Computed values

GaP(100) contacted by NbPt₂ by r2SCAN => interface energy 1.12 J/m²
amorphous Ge₀.₉Sm₀.₁O₁.₉₅/GaN interface by r2SCAN with hybrid band edges (remark: a learned potential made the glass; 4f levels left out) => hole barrier 2.11 eV
Pm-3m ScRh3(110) on Pnma PtSi(101) by r2SCAN+rVV10 => work of separation 4.20 J/m², shortest distance across 2.23 Å, contact potential -0.64 eV
P63/mmc Hf(10-11) on Cmce LaOS(201) by r2SCAN+rVV10 (remark: this method failed a lab check: work of separation) => work of separation 3.63 J/m²
P-6m2 MoC(10-10) on Fm-3m PbS(100) by r2SCAN+rVV10 (remark: this method failed a lab check: work of separation) => work of separation 1.18 J/m²
BP(001) contacted by ZrIr₂ by r2SCAN with HSE06 band edges (remark: this method failed its lab check) => electron barrier 0.96 eV, hole barrier 0.99 eV
AlSb(001) contacted by Hf₂Ni by r2SCAN => interface energy 0.23 J/m²
crystalline CuPt on amorphous ZrO2 with 4.5 O/nm² between them by r2SCAN (remark: a learned potential made the glass; this method failed its lab check) => effective work function 5.793 eV
WSTe/PtSe₂ vdW heterojunction by HSE06 with r2SCAN's spin-orbit shift => calculated lower sheet's gap 1.741 eV, calculated upper sheet's gap 1.649 eV
F-43m SiGe(110) on P-4m2 InGaP2(100) [zincblende (110)], fit 3 by HSE06 (remark: this method missed its lab check) => valence offset (film less substrate) 0.60 eV, conduction offset (film less substrate) -0.17 eV
F-43m AlSb(110) on I-42d AgInSe2(101) by r2SCAN+rVV10 with HSE06 band edges => valence offset (film less substrate) 0.44 eV, conduction offset (film less substrate) 1.11 eV
Hf₅Te₄(110) on top of Ir(100) by r2SCAN+rVV10 => work of separation 3.03 J/m², shortest distance across 2.56 Å, contact potential -2.14 eV
Si(111) contacted by NiSi₂, with Li segregation by r2SCAN => interface energy 0.15 J/m²
PbI₂ monolayer contacted by In(101) by r2SCAN+rVV10 with HSE06 band edges (remark: this method failed a lab check: a barrier's change between two contacts, against spectra) => hole barrier 2.835 eV
H-terminated diamond(111) contacted by Cr₃Ge by r2SCAN with HSE06 band edges (remark: this method failed its lab check) => electron barrier 4.81 eV, hole barrier 0.49 eV
GaAs(110) deposited on ZnGa₂O₄(110) by r2SCAN+rVV10 with HSE06 band edges => valence offset (film less substrate) 3.33 eV, conduction offset (film less substrate) 0.22 eV
PbS(111) deposited on hexagonal CdS(0001)A by HSE06 (remark: this method missed its lab check) => valence offset (film less substrate) 1.76 eV, conduction offset (film less substrate) 0.01 eV
ScPt(110) on top of CaSb₂O₆(112̄0) by r2SCAN+rVV10 (remark: this method failed a lab check: work of separation) => work of separation 3.29 J/m²
NaMgF₃(001) on top of CdZnTe₂(100) [zincblende (110)] by r2SCAN+rVV10 => work of separation 0.34 J/m², shortest distance across 1.98 Å, interface dipole -0.43 eV
amorphous LuO₁.₂₉N₀.₁₄/GaN interface by r2SCAN (remark: a learned potential made the glass) => insulator density 9.462 g/cm³, insulator's optical permittivity 3.978
Si(110) deposited on AgAlS₂(110) by r2SCAN+rVV10 (remark: this method missed its lab check) => valence offset (film less substrate) 1.45 eV, conduction offset (film less substrate) -0.33 eV
Co(0001) on SnO2(110) (rutile structure) by r2SCAN+rVV10 => spacing 1.50 Å
interface between Ni(111) and V₂O₅(001) by r2SCAN+rVV10 => spacing 1.23 Å
P6/mmm AlB2(10-11) on P4/nmm AgLaOS(102) by r2SCAN+rVV10 => shortest distance across 1.55 Å, interface dipole 1.32 eV